Simulation summary

r2SCAN run on tetragonal Ga4Cd2SiP4S4 in P-4, No. 81 finished: shear modulus G = 36 GPa, modulus of elasticity = 91 GPa
r²SCAN+rVV10, from the optical spectrum run on orthorhombic W2Na3O7 in Cmc2_1, No. 36 finished: Drude plasma frequency = 2.82 eV